First-principles data

| crystal | symmetry | system | method | result |
|---|---|---|---|---|
| In2GaAlN4 | P3m1 | neutral In-on-Ga antisite, 32-atom cell | DFT (PBE) | mean outward shift of the defect site's first shell of neighbours 0.132 Å; largest shift of a host atom 0.134 Å |
| tetragonal RbNbO$_3$ (rubidium niobate) | P4mm | neutral rubidium interstitial (Rb$_\text{i}$), 30-site supercell | DFT (PBE) | largest shift of a host atom 1.526 Å |
| antifluorite Li2Se | Fm-3m | Cl substituting for Se, 1 in 16 | hybrid DFT (HSE06) | computed widest gap near the Fermi level 3.589 eV; computed gap between filled and empty levels 0.000 eV |
| rutile vanadium(IV) oxide | P4$_2$/mnm | (001) surface plane, 4.2 Å thick film | AM05 | net moment 0.11 μB/atom |
| MnP-type NiSi | Pnma | (001) surface, 8.3 Å film | DFT (PBE) | density of states within about 0.2 eV of the Fermi level 0.480 states/eV per atom |
| orthorhombic AgNO$_2$ (silver(I) nitrite) | Imm2 | neutral nitrogen monovacancy (VN), 32-site supercell | r2SCAN+D3(BJ) | net spin moment of the cell 1 μB; largest spin moment on one atom 0.428 μB |
| monoclinic W$_3$S$_4$Se$_2$ | Cm | - | r2SCAN+D3(BJ) | lattice constant a 15.67 Å; lattice constant b 3.213 Å; lattice constant c 7.320 Å; density 8.218 g/cm³; mean distance to the nearest neighbour 2.431 Å; β of the conventional cell 113.3 ° |
| trigonal Ge$_2$PbC$_3$ | P3m1 | aluminum atom occupying a lead lattice site (AlPb), sublattice concentration 1/4 | DFT (PBEsol) | lattice constant a 2.941 Å; lattice constant c 11.10 Å; mean distance from the doped site to its nearest neighbour 2.015 Å; change in volume per atom -2.469 % |